DFT results

formula, method, remark, thermochemical threshold energy at 0 K [eV]
gas-phase dissociative ionization e⁻ + WPhCl5 → WPhCl4⁺ + Cl + 2 e⁻, ωB97M-V//ωB97X-D3(BJ), not checked against measurements, 9.68
gas-phase dissociative ionization e⁻ + ZrEt → Zr⁺ + C2H5 + 2 e⁻, r2SCAN-D4//ωB97X-D3(BJ), not checked against measurements; a ground state's spin is unsure; an atom's spin-orbit lowering may be too small, 8.74
gas-phase ion-pair formation e⁻ + SiH3Et → SiH3⁻ + C2H5⁺ + e⁻, B2GP-PLYP-D3(BJ)//ωB97X-D3(BJ), not checked against measurements, 10.35
the gas-phase dissociative ionization e⁻ + Mo(iPrCp)2 → Mo(iPrCp) + iPrCp⁺ (rearranged) + 2 e⁻, PBE0-D3(BJ)//ωB97X-D3(BJ), not checked against measurements, 12.42
appearance of Cl⁺ from gaseous RuFCl₃ under electron impact (co-products: RuFCl₂ + 2 e⁻), PBE0-D3(BJ)//ωB97X-D3(BJ), not checked against measurements; a ground state's spin is unsure, 15.27
the gas-phase dissociative ionization e⁻ + GaMe(CF3) → GaMe⁺ + CF3 + 2 e⁻, ωB97M-V//ωB97X-D3(BJ), not checked against measurements, 9.26
dipolar dissociation (DD) channel e⁻ + AsOBr → Br⁻ + [AsO]⁺ + e⁻ (gas phase), B2GP-PLYP-D3(BJ)//ωB97X-D3(BJ), not checked against measurements, 7.84
gas-phase dissociative electron attachment e⁻ + InBr3(PMe3) → InBr3⁻ + PMe3, ωB97M-V//ωB97X-D3(BJ), not checked against measurements, -1.00
dissociative electron attachment to gas-phase HI yielding H⁻ and I, PBE0-D3(BJ)//ωB97X-D3(BJ), not checked against measurements, 2.35
the gas-phase dissociative ionization e⁻ + IrI(CO)2 → IrI(CO)⁺ + CO + 2 e⁻, CCSD(T)//ωB97X-D3(BJ), not checked against measurements, 11.10
the gas-phase dissociative electron attachment e⁻ + BH(NH2)2 → B(NH2)2 + H⁻, r2SCAN-D4//ωB97X-D3(BJ), not checked against measurements, 3.65
gas-phase ion-pair formation e⁻ + AlEt2 → AlEt⁺ + C2H5⁻ + e⁻, r2SCAN-D4//ωB97X-D3(BJ), not checked against measurements, 9.45
gas-phase dissociative ionization e⁻ + SiEtF → SiF + C2H5⁺ + 2 e⁻, r2SCAN-D4//ωB97X-D3(BJ), not checked against measurements, 11.06
the gas-phase dissociative electron attachment e⁻ + Sn(tBu) → Sn + tBu⁻, CCSD(T)//ωB97X-D3(BJ), not checked against measurements; an atom's spin-orbit lowering may be too small, 1.85
OH⁻ formation from PO(OH) by gas-phase DEA with loss of neutral PO, PBE0-D3(BJ)//ωB97X-D3(BJ), not checked against measurements, 3.07
gas-phase reaction e + C(OH) → OH⁺ + C + 2e, B2GP-PLYP-D3(BJ)//ωB97X-D3(BJ), not checked against measurements, 18.37
gas-phase dissociative ionization e⁻ + AlMe(OSiH3) → Al(OSiH3) + CH3⁺ + 2 e⁻, r2SCAN-D4//ωB97X-D3(BJ), not checked against measurements, 11.66
gas-phase electron-impact dissociative ionization SnH₂(C₂H₄) + e⁻ → SnH₂⁺ (weakly bound complex) + C₂H₄ + 2e⁻, r2SCAN-D4//ωB97X-D3(BJ), not checked against measurements, 8.50
the gas-phase ion-pair formation e⁻ + SnCl2(C2H4) → SnCl(C2H4)⁺ + Cl⁻ + e⁻, B2GP-PLYP-D3(BJ)//ωB97X-D3(BJ), not checked against measurements, 6.94
dipolar dissociation (DD) channel e⁻ + TeCl(NH₂) → Cl⁻ + [Te(NH₂)]⁺ + e⁻ (gas phase), PBE0-D3(BJ)//ωB97X-D3(BJ), not checked against measurements; a ground state's spin is unsure, 7.38
gas-phase dissociative ionization e⁻ + SbCl2(NHMe) → SbCl(NHMe)⁺ + Cl + 2 e⁻, r2SCAN-D4//ωB97X-D3(BJ), not checked against measurements, 10.50
gas-phase dissociative ionization e⁻ + Mo(NtBu)2Br → Mo(NtBu)Br⁺ + NtBu + 2 e⁻, ωB97M-V//ωB97X-D3(BJ), not checked against measurements, 11.57
the gas-phase dissociative ionization e⁻ + GeF(NH2) → GeF + NH2⁺ + 2 e⁻, ωB97M-V//ωB97X-D3(BJ), not checked against measurements, 14.97
the gas-phase dissociative ionization e⁻ + SiH3(NsBu2) → SiH2(NsBu2) + H⁺ + 2 e⁻, B2GP-PLYP-D3(BJ)//ωB97X-D3(BJ), not checked against measurements, 17.26